Computed values

Calculations on interstitial H at the 30° Shockley partial in Si (space group Fd-3m) (Burgers vector 1/6⟨112⟩, line along ⟨110⟩, glide plane (111), core structure: glide set, with its core atoms paired along the line, one defect per 15.4 Å of line) with r2SCAN (remark: this method missed its lab check) yield a segregation energy to the dislocation for charge state +1, sign chosen so that positive means attraction of 0.64 eV, a segregation energy to the dislocation for charge state 0, sign chosen so that positive means attraction of 0.82 eV and a segregation energy to the dislocation for charge state -1, sign chosen so that positive means attraction of 0.68 eV.
Calculations on an O atom (bonded to 3 In and 1 Zn at 1.96 to 2.32 Å) in amorphous In-Ga-Zn oxide (In:Ga:Zn = 3:1:1) (defect-free, quenched sample 3) with r2SCAN with semicore states (remark: such values missed their lab check; a learned potential made the glass) yield a ¹⁷O quadrupole coupling constant (C_Q) of -2.09 MHz.